First-principles data

formula, space group, system, method, remark, result
MoCl5* → MoCl4* + Cl* on Mo(321) precovered with 10.8 H/nm², -, surface cell area 1.11 nm², r2SCAN+rVV10//rev-vdW-DF2, "the same calculation in rev-vdW-DF2 missed its lab check on clean surfaces' barriers; it may split as it lands; the saddle has no imaginary mode on a rigid slab; the layer rearranges into a higher form than its reference, and a lower one may exist; further bonds break past the saddle", transition-state energy relative to the adsorbed reactant 0.26 eV
N on O's site with added F near the interface of amorphous Al2O3 on amorphous InGaZnO4, -, 2.5 Å into the amorphous InGaZnO4 from interface 1, TASK, one site in one model; a metastable level in HSE06; the glass itself may hold the carrier; includes a wider rearrangement of the stack; the same calculation in HSE06 missed its lab check, "ε(+3/+2) − E_VBM, a-InGaZnO4 2.13 eV"
α-quartz SiO2, P3221, "S on O's site next to Sn on Si's site, in its lowest form at each charge", DD-r2SCAN, not checked against measurements, "lowest eigenvalue of the elastic dipole tensor in charge state 0 (positive for lattice expansion) 3.5 eV; intermediate eigenvalue of the elastic dipole tensor in charge state 0 (positive for lattice expansion) 8.7 eV; elastic dipole tensor, max. principal value (q = 0, > 0 for expansion) 14.5 eV"
monoclinic zirconia, No. 14, "Nb–Si complex (Nb_Zr–Si_Zr), charge -1, spin 1, about C1 symmetry, nucleus: O with 1 Si at 1.69 Å, 1 Zr at 2.16 Å and 1 Nb at 2.26 Å, 2.26 Å from the atom with the most spin", HSE06 hybrid DFT, -, principal component of A(¹⁷O) with the smallest absolute value -1.65 MHz; ¹⁷O A-tensor eigenvalue of intermediate magnitude 3.31 MHz; largest-magnitude principal value of the ¹⁷O hyperfine tensor 4.18 MHz; core spin-polarisation contribution to A_iso(¹⁷O) 0.52 MHz
amorphous oxide with a metal composition of In:Ga:Zn = 3:1:1, -, "O atom (bonded to 2 In and 2 Zn; to 1 In and 2 Zn without the defect; 2.81 Å from the defect) at an O vacancy holding one H (charge +1; as H on metal; the missing O was bonded to 2 In and 2 Zn; nearest metals Zn at 1.5 Å, In at 2.2 Å, In at 2.3 Å, Zn at 2.3 Å and Zn at 3.4 Å)", HSE06 on r2SCAN geometries, such values missed their lab check; a learned potential made the glass, electric quadrupole coupling constant C_Q of the O-17 nucleus 3.83 MHz
"post-reactive complex for RuCl4 + Zn(C2H5)2 → Ru(C2H5)Cl3 + Zn(C2H5)Cl (ligand exchange, gas phase)", -, singlet state, ωB97X-D3(BJ), -, d(Zn–Cl) for the bond formed by the reaction 2.31 angstrom; Zn-Cl MBO (bond formed on reaction) 0.53
monoclinic hafnium oxide, No. 14, "Mg–Y complex (Mg_Hf–Y_Hf), charge 0, spin 1/2, about C1 symmetry, nucleus: Y with 7 O at 2.16 to 2.39 Å, part of the defect, 3.23 Å from the atom with the most spin", HSE06 hybrid DFT, the isotropic part lacks core polarization, ⁸⁹Y principal hyperfine coupling constant (smallest in magnitude) 0.02 MHz; intermediate-magnitude principal value of the ⁸⁹Y hyperfine tensor 0.19 MHz; ⁸⁹Y hyperfine A-tensor eigenvalue of largest magnitude -2.33 MHz
an O vacancy with added Cl near the interface of amorphous HfO2 on monolayer WS2, -, 1.1 Å into the amorphous HfO2 from interface 1, HISS, one site in one model; shallow levels aren't counted, energetically favored charge state across the whole bandgap of monolayer (ML) WS2 1 e
wet-etch acid hydrolysis of the Si-C bond of Si(OH)3-CF3 by H3O⁺ in water (cluster model of a low-κ film as made or after plasma), -, "1 M etchant, 3 more waters treated explicitly, associative channel", LC-ωPBE-D3(BJ)/SMD//B3LYP-D4, "this method missed its lab check; the change with temperature is unreliable; probably too high, as the hydronium must stay beside the bond", log10 of the reaction rate per bond in 1/s from the Eyring equation at 80 °C with 1 M etchant -12.7; log10 of the reaction rate per bond in 1/s from the Eyring equation at 160 °C with 1 M etchant -10.2
the reaction SiH2I2* → SiH2I* + I* on Si-terminated C54-TiSi2(111) precovered with 8.8 Si per nm², -, 1.36 nm² cell, optB88-vdW//rev-vdW-DF2, the same calculation in rev-vdW-DF2 missed its lab check on clean surfaces' barriers; the clean surface was searched harder than the layer; the clean surface's value is doubtful, "coverage-induced shift of the transition-state energy from its clean-surface value, both relative to the gas phase -0.05 eV"
"F-substituted OH/Si(111) (one OH atop each outermost Si, 5.2 OH per nm² replaced)", -, "removal of one surface atom as SiF(g), 1.15 nm² surface cell", r2SCAN+rVV10, not checked against measurements; an upper bound, "ΔE_removal at the most favorable site found, with any ligands drawn from the surface 6.12 eV"
"antipolar orthorhombic (Pbca) ZrO2 with Al on 12.5% of the cation sites and compensating vacancies on 3.12% of the O sites, with the dopants filling adjacent cation planes in turn, normal to the polar phase's a axis", -, Zr28Al4O62 cell at its equilibrium lattice parameters, r2SCAN+rVV10, -, volume per cation 32.94 Å³
reaction Ni(CH2CHCH2)(Cp)* → Ni(Cp)* + CH2CHCH2* on Ni/Si-terminated NiSi(111) precovered with 5.2 Cl per nm², -, surface cell area 1.16 nm², harmonic transition-state theory on rev-vdW-DF2, "this method missed its lab check on clean surfaces' barriers; the layer rearranges into a higher form than its reference, and a lower one may exist; the search may have missed a lower arrangement of the layer; may be too fast, as any rise to the separated fragments isn't counted", "log10 k_fwd (s⁻¹) at 200 °C 1.9; log10 k_fwd (s⁻¹) at 300 °C 3.6; log10 k_fwd (s⁻¹) at 400 °C 4.8; log10 of the reactive sticking coefficient at 300 °C, neglecting site blocking by the layer -7.8"
adsorbate-free Ru(0001) surface, -, "ordered monolayer of the phosphonic acid C10H6F17O3P (R-PO(OH)2 → RPO3H* + ½ H2, R = 1H,1H,2H,2H-perfluorodecyl), molecules packed at 3.17 per nm², 2 to a cell", r2SCAN+rVV10 on rev-vdW-DF2 geometries, not checked against measurements, SAM formation energy per molecule vs the unfunctionalized surface and gas-phase precursor (negative if exothermic) -3.07 eV; bare-substrate work function 5.17 eV
extra Ag atom in porous OSG (SiCOH) with CH3:Si = 2:3, -, "for q = 0, averaged over cells with only the lowest-energy site of each counted", r2SCAN meta-GGA, this method missed its lab check; the glass is a bond-switching model, nearest-neighbour distance from Ag 2.90 angstrom
amorphous In-Ga oxide (In:Ga = 2:1), -, "Ga atom (bonded to 4 O; to 5 O without the defect; 3.24 Å from the defect) at an O vacancy holding one H (charge -1; as H on metal; the missing O was bonded to 2 In and 2 Ga; nearest metals In at 1.9 Å, Ga at 2.1 Å, In at 2.2 Å, Ga at 2.3 Å and Ga at 3.4 Å)", HSE06 on r2SCAN geometries, "such values missed their lab check; a learned potential made the glass; it may ionize in a larger cell; metals trap two of the electrons, and in HSE06 such forms are almost never as stable as charge +1; includes a lasting rearrangement of the glass", ⁷¹Ga quadrupolar coupling constant C_Q -12.4 MHz
gaseous W(PF3)4, -, name: tetrakis(trifluorophosphine)tungsten, G0W0@ωB97X-D3(BJ)//ωB97X-D3(BJ), not checked against measurements, "IE of occupied level 7, numbered from the top with degenerate levels merged 15.3 eV; IE of occupied level 8, numbered from the top with degenerate levels merged 15.7 eV; IE of occupied level 9, numbered from the top with degenerate levels merged 16.0 eV; IE of occupied level 10, numbered from the top with degenerate levels merged 16.5 eV; IE of occupied level 11, numbered from the top with degenerate levels merged 17.0 eV; IE of occupied level 12, numbered from the top with degenerate levels merged 17.6 eV"
BP (F-43m) with C on 1.56% of the P sites (6.7×10²⁰ cm⁻³), -, "periodic array of neutral dopants, at the undoped r2SCAN lattice, no spin-orbit coupling", LAK on r2SCAN geometries, the same calculation in HSE06 missed its lab check, "computed Eg(charged) − Eg(neutral) for the undoped host with as many holes in jellium 0.010 eV; hole optical effective mass (undoped host, same hole concentration, jellium background) 0.399 m_0; ħω_p (unscreened, undoped host with jellium background, equal hole density) 1.52 eV"
bare amorphous InGaZnO4, -, "etch step *InCl + HCl(g) → *InCl-Cl + H (on 1 O) (HCl splitting its H-Cl bond; once the site has reacted with 1 HCl), at a site with one In that starts bonded to O at 1.96, O at 2.01, O at 2.13 and O at 2.22 Å, 1.16 nm² cell", r2SCAN+rVV10, one patch of a glass that a learned potential made; the reference surface relaxed to a lower form; the saddle may be that of another motion; the site starts with other ligands than the equation's, change in the slab's outward dipole per simulation cell on going from the unreacted surface to the saddle point 0.36 e Å
tungsten disilicide, No. 139, carbon trapped by the tungsten vacancy, PBEsol on rescaled r2SCAN geometries, not checked against measurements, log₁₀ cv for 50% C trapping at 100 °C (cv in vacancies per host atom) -22.8; log₁₀ cv for 50% C trapping at 400 °C (cv in vacancies per host atom) -12.6; log₁₀ cv for 50% C trapping at 800 °C (cv in vacancies per host atom) -7.8
gas-phase pre-insertion complex of IrH(CO)4 and SiCl2 leading to Ir(SiHCl2)(CO)4, -, singlet state, ωB97X-D3(BJ), -, ΔS with respect to the free reactants at 298 K and 1 bar -168.1 J/(mol K); Hirshfeld charge of the first reactant fragment 0.38 e
"H interstitial (H_i) near the interface, o-HfO2(100) on a-Al2O3", -, "within amorphous Al2O3, 0.2 Å off interface 1, attached to 1 O in charge state q = +1, to 2 Al in charge state q = -1", HSE06 hybrid DFT, one site in one model; its depth differs with its charge, "net spin magnetic moment in charge state -1 0.00 μB; length of the shortest bond formed by the H atom, with Al, charge state -1 1.576 angstrom; atomic charge of H in the intrinsic atomic orbital basis, charge state -1 -0.29 e"
MgSe4Zn3, No. 215, "Ca dopant on a Zn site (Ca_Zn), chemically ordered alloy, growth conditions giving the lowest formation energy, Δμ(Ca) = -2.92 eV, Δμ(Zn) = 0 eV with respect to elemental Ca and Zn", r2SCAN with HSE06 band edges, not converged with the cell's size; not checked against measurements, defect formation energy of the 0 charge state for EF at the valence band edge 1.11 eV; formation energy with the Fermi level at midgap 1.11 eV
monoclinic gallium oxide, -, "Cl–N complex (Cl_O–N_O), charge +1, spin 1/2, on the O site with 3 Ga at a mean 1.91 Å and the O site with 3 Ga at a mean 1.87 Å, about C1 symmetry, nucleus: N with 3 Ga at 1.89 to 1.93 Å, part of the defect and with the most spin", r2SCAN on HSE06 geometries, in a test radical the isotropic part was over 25% off the all-electron value, ¹⁴N isotropic hyperfine coupling constant 62.1 MHz; ¹⁴N dipolar HFCC A_dip (A∥ = A_iso + 2A_dip) 41.2 MHz
tetragonal (P42/nmc) HfO2 with Sr on 3.12% of the cation sites and Nb on 6.25% of the cation sites, -, "stress-free, one quasi-random Hf29Nb2SrO64 cell", HSE06 hybrid DFT, "not checked against measurements; the tetragonal cell is distorted, and is tetragonal only on average", computed VBM–CBM gap (counting any defect levels) 4.96 eV
gas-phase protolysis WH(NH2)Cp2 + NH3 → W(NH2)2Cp2 + H2, -, -, PBE0-D3(BJ)//ωB97X-D3(BJ), the same calculation in ωB97M-V missed its lab check on activation energies, singlet TS enthalpy relative to isolated reactants (T = 298 K) 169.0 kJ mol⁻¹
"N dangling bond backed by three Ga, with the N replaced by S, near the SiO2/polar GaN interfaces", -, "1.1 Å deep in GaN, interface 2, N-face (000-1) GaN/SiO2", HSE06 hybrid DFT, one site in one model; not checked against measurements, passivation reaction energy (negative if exothermic) exchanging atoms with orthorhombic S8 and N2 molecules (Fermi level at mid-gap of GaN) -1.53 eV
zirconium carbide, No. 225, Co_i diffusion, r2SCAN meta-GGA, not checked against measurements, "activation energy for migration in three dimensions 0.83 eV; transition-state solution energy of Co, highest saddle, vs. elemental bulk Co 5.89 eV"
β-Si3N4(0001) surface with 6.0 NH2/nm² and 6.0 NH/nm², -, "reaction N-H* + N-Ti(NMe2)3* → (N)2Ti(NMe2)2* + HNMe2 (later ligand exchange; following N-H* + Ti(NMe2)4 → N-Ti(NMe2)3* + HNMe2; the grafted Ti is bonded to one NH of the surface), 1.50 nm² supercell", r2SCAN+rVV10, charges from the smooth valence density, net Bader charge of the reacting H at the TS 0.49 e; net Bader charge of the reacting Ti at the TS 2.08 e
cubic diamond (carbon), -, "O–S complex (O_C–S_C), charge +1, spin 1/2, about Cs symmetry, nucleus: C with 4 C at 1.54 to 1.55 Å, 2.51 Å from the atom with the most spin, mean of 2 alike", PBEsol on HSE06 geometries, -, A_iso(¹³C) 15.3 MHz; b(¹³C) (where A∥ = a + 2b) 1.36 MHz; Voronoi spin population of the atom 0.010 electrons
amorphous gallium-zinc oxide (5:1 Ga:Zn), -, "Ga atom (with a share of the trapped electrons; neighbours O at 1.85, 1.90 and 1.94 Å; nearest metal Ga at 2.41 Å; 1.57 Å from the defect) at an O vacancy (charge 0; the missing O was bonded to 2 Ga and 1 Zn; nearest metals Ga at 1.4 Å, Ga at 1.6 Å, Zn at 2.3 Å, Ga at 2.8 Å and Ga at 3.2 Å)", LAK ΔSCF on r2SCAN geometries, not checked against measurements; a learned potential made the glass, ΔEB(Ga 2p) with respect to the pristine-film Ga average -0.47 eV
adsorbate-free Pt(111) surface, -, "ordered monolayer of the carboxylic acid C8H8O2 (R-COOH → RCOO* + ½ H2, R = benzyl), molecules packed at 5 per nm², 2 to a cell", optB88-vdW on rev-vdW-DF2 geometries, not checked against measurements; noisy by about 0.05 eV, bare-substrate work function 6.00 eV